Simulation summary

According to r2SCAN+rVV10, Ca₄SrSe₅ (C2/m) has a Sr root mean square displacement (1D RMSD) at 298 K of 0.090 angstrom, a Ca root mean square displacement (1D RMSD) at 298 K of 0.096 angstrom and a Se root mean square displacement (1D RMSD) at 298 K of 0.090 angstrom.
At the r²SCAN level, NbSc₆O₁₂ (R3̄) shows a Sc root mean square displacement (1D RMSD) at 298 K of 0.082 angstrom, a Nb root mean square displacement (1D RMSD) at 298 K of 0.085 angstrom and an O root mean square displacement (1D RMSD) at 298 K of 0.090 angstrom.
According to r²SCAN, GaZnAsS (R3m) has a Zn root mean square displacement (1D RMSD) at 298 K of 0.105 angstrom, a Ga root mean square displacement (1D RMSD) at 298 K of 0.091 angstrom, an As root mean square displacement (1D RMSD) at 298 K of 0.086 angstrom and a S root mean square displacement (1D RMSD) at 298 K of 0.089 angstrom.
According to r²SCAN, Sr2CoScPO3 (P4/nmm) has a Sr root mean square displacement (1D RMSD) at 298 K of 0.087 angstrom, a Co root mean square displacement (1D RMSD) at 298 K of 0.074 angstrom, a Sc root mean square displacement (1D RMSD) at 298 K of 0.068 angstrom, a P root mean square displacement (1D RMSD) at 298 K of 0.076 angstrom and an O root mean square displacement (1D RMSD) at 298 K of 0.113 angstrom.
At the r²SCAN level, CrCuSrS₃ (Cmcm) shows a Sr root mean square displacement (1D RMSD) at 298 K of 0.100 angstrom, a Cu root mean square displacement (1D RMSD) at 298 K of 0.102 angstrom, a Cr root mean square displacement (1D RMSD) at 298 K of 0.080 angstrom and a S root mean square displacement (1D RMSD) at 298 K of 0.085 angstrom.
At the r2SCAN+rVV10 level, ZnRb₃Br₅ (Pnma) shows a Rb root mean square displacement (1D RMSD) at 298 K of 0.178 angstrom, a Zn root mean square displacement (1D RMSD) at 298 K of 0.150 angstrom and a Br root mean square displacement (1D RMSD) at 298 K of 0.184 angstrom.
At the r²SCAN level, weberite-type TaDy₃O₇ (C222₁) shows a Dy root mean square displacement (1D RMSD) at 298 K of 0.069 angstrom, a Ta root mean square displacement (1D RMSD) at 298 K of 0.058 angstrom and an O root mean square displacement (1D RMSD) at 298 K of 0.088 angstrom.
At the r2SCAN+rVV10 level, AgCN₄H₄ (P1̄) shows an Ag root mean square displacement (1D RMSD) at 298 K of 0.166 angstrom, a C root mean square displacement (1D RMSD) at 298 K of 0.138 angstrom, a N root mean square displacement (1D RMSD) at 298 K of 0.156 angstrom and a H root mean square displacement (1D RMSD) at 298 K of 0.201 angstrom.